Calculated properties

H2O2-induced oxidation in water of the Ge–Si linkage in a Ge(SiH3)(OH)2–SiH3 cluster representing SiGe, 2 further explicit waters, etchant at 1 mol/L, multistep oxidation / ωB97M-V/C-PCM//B3LYP-D4 (remark: this method missed its lab check; in ωB97M-V/SMD it lies below a neighboring minimum, so is no barrier from that side) / first transition-state Gibbs energy referenced to infinitely separated reactants (silicon–oxygen bond formation and 2 hydrogen transfers, 25 °C) 82.1 kJ mol⁻¹ / G_rel of the 2nd TS (H transfer, 25 °C, reference: reactants at infinite separation) 79.8 kJ mol⁻¹
rupture of the silicon-silicon bond in SiH(OSiH3)(SiH3)-SiH3 (a molecular model of native oxide on Si) on attack by the HF2⁻ ion in water, 3 further explicit waters, etchant at 1 mol/L, associative path / r²SCAN-D4/SMD//B3LYP-D4 (remark: this method missed its lab check; no saddle was found, so a constrained structure stands in for it) / free energy of the Si–F bond-forming transition state TS1 relative to the isolated reactants at 25 °C 80.8 kJ mol⁻¹